Calculations on monoclinic Li5GeN3 (C2/m) with r2SCAN+rVV10 yield a density of 3.04 g/cm³, an energy above competing phases of 7 meV/atom and a cohesive energy of 3.60 eV/atom. Experiment gives Li5GeN3 (cubic, Ia-3) a density of 2.98 g/cm³ (X-ray). With DFT (r2SCAN), we obtain for BaPb(CO3)2 (Pmn21) a density of 5.37 g/cm³, an energy above competing phases of 3 meV/atom and a cohesive energy of 5.68 eV/atom. Calculations on RbBaCoF6 (F-43m) with r2SCAN+U yield a density of 4.87 g/cm³ and an energy above competing phases of -6 meV/atom. Calculations on Ba4Cd3O4S3 (P63mc) with DFT (r2SCAN) yield a density of 5.26 g/cm³, an energy above competing phases of 14 meV/atom and a cohesive energy of 4.26 eV/atom.